HSE06 gives a Cl substitutional on Se in Cd2S2SeSn (P3m1) (1 in 4) a calculated widest gap near the Fermi level of 0.651 eV and a calculated gap between filled and empty levels of 0.000 eV. PBEsol gives Fe9Ge8Re (P-62m) (far pair) a density of states within about 0.4 eV of the Fermi level of 0.843 states/eV per atom, a spin polarisation near the Fermi level of -40.11 %, a net spin moment of the cell of 20.4 μB and a largest spin moment on one atom of 1.512 μB. HSE06 predicts that Al6CoCu2Ru(11-20) surface (P3m1) (6.1 Å film) has a calculated band gap of 0.0 eV. EV93 predicts that YScCSe (R3m) (remark: doubtful: the gap is so narrow that the bands may be inverted) has a hole mass (harmonic mean over directions) of 0.467 m_e. r2SCAN gives a Zr substitutional on Nb (next to 3 C and 3 N) in CN2Nb2Ta (P-6m2) (1 in 16) a lattice constant a of 3.015 Å, a lattice constant c of 16.56 Å, a mean distance from the doped site to its 6 nearest neighbours of 2.263 Å and a change in volume per atom of 0.533 %. r2SCAN predicts that a Ba substitutional on Ca (6-fold site) in Ca4IrO6 (R-3c) (1 in 16) has a calculated widest gap near the Fermi level of 2.569 eV and a calculated gap between filled and empty levels of 0.000 eV. MS-PBEl predicts that AlCo3(11-20) surface (P-6m2) (7.7 Å film) (remark: doubtful: it includes the strain energy of another functional's geometry) has a surface energy of 2.0 J/m2. HSE06 gives Al4InPSb4(100) surface (I-4) (14.4 Å film) an ionization energy of 5.3 eV.